Computed values

Within r2SCAN+rVV10, a surface Si atom (bonded to 3 Co and 2 Si, and to Cl of the adsorbate; level with the adsorbate-free surface's top heavy atom) beside reacted GaCl3 (split into Cl2Ga (on Co and Si) and Cl (on Co and Si)) on Si-terminated bare CoSi2(111) surface (outermost trilayer Si-Co-Si) (0.91 nm⁻² coverage) (remark: other products may be lower) is found to have a smallest bond length d(Si–Co) of 2.25 Å, a max. Si-Co bond distance of 2.27 Å, a shortest Si–Si bond length of 2.53 Å, a longest Si-Si bond distance of 2.56 Å and a substrate–adsorbate bond distance d(Si–Cl) of 2.23 Å.